Computed values

Formula  Case  Method  Instantaneous restoring force experienced by Ga at time 113.87 fs [eV/Å]  Instantaneous restoring force experienced by Ga at time 139.46 fs [eV/Å]  Instantaneous restoring force experienced by Ga at time 169.72 fs [eV/Å]  Instantaneous restoring force experienced by Ga at time 198.54 fs [eV/Å]
pristine In₀.₅Ga₀.₅As(110)  recoil ejection of Ga from the surface, 1.46 nm² slab at 0 K, Ga launched at 6.373 eV along the outward normal from 0.84 Å below the top atom, 3 bonds to substrate As, single run  r²SCAN molecular dynamics  1.06  0.87  0.49  0.29